With isotropic Eliashberg theory in r2SCAN, we obtain for Ni7Ge3 [C2/m] an isotropic Migdal–Eliashberg critical temperature of 0.0 K.